Calculated properties

barium orthogermanate (P2_1/c, No. 14), hole self-trapping | r2SCAN | polaron stabilization energy 0.92 eV | height of the level above the top of the valence band 2.40 eV | lattice distortion energy 1.48 eV
SrCuO2(O2) (P-1, No. 2), (100)-oriented surface, outermost layer O, subsurface O, O and Sr, from the bulk band edges | r2SCAN | ionization potential (IP) 5.48 eV
Li4Ta3NbO12 (R3, No. 146) | r2SCAN with HSE06 band edges (remark: only lower bounds) | p-type pinning level above the valence band edge 2.18 eV | n-type pinning energy below the conduction band minimum 0.64 eV
SrNi2Al9 (P6/mmm, No. 191), (10-10)-oriented surface, outermost layer half a plane of SrAl, subsurface 2 Al | r2SCAN | WF 3.56 eV